Simulation summary

r2SCAN+rVV10 run on BeCuBr3 (Pmna) finished: calculated band gap = 2.20 eV
r2SCAN ΔSCF with a full core hole run on H3CO–Si–Si(O)–H dimers at +1.5% strain finished: ΔEB(Si 2p) of the left atom = 0.71 eV, Si 2p CLS (right atom) = 0.63 eV
VASP (PBEsol with hybrid band edges) run on CuGaO2, doped with 10^18 cm⁻³ Mg, grown at 570 °C with anion share 0.5 and copper share 1 finished: log10 of the number of compensating elementary charges per cm³ = 15.52
r2SCAN+rVV10 run on PoOI2 (P2_1/m) finished: formation energy = -0.57 eV per atom
HSE06 hybrid DFT run on TiThF8 (Amm2) finished: calculated band gap = 5.44 eV
r2SCAN meta-GGA run on NaCl-type cesium bromide finished: formation energy = -2.02 eV per atom [experiment: CsBr (Pm-3m): formation enthalpy -97.7 kcal/mol, or -2.12 eV/atom (298 K)]
VASP (PBEsol) run on zinc-doped GaAs with a dopant concentration of 10^20.2 cm⁻³, annealed at 500 °C after growth at 700 °C, an anion share of 0.2 and a hydrogen partial pressure of 10^−2 bar finished: log₁₀ of the valence-band hole concentration in cm⁻³ = 20.20, acceptor ionization energy = 0.0212 eV, log10 of the number of compensating elementary charges per cm³ = 15.39, supersaturation Δμ = 0.00871 eV
DFT (PBE) run on Th2KSi6 (P-3m1) finished: formation energy = -0.35 eV per atom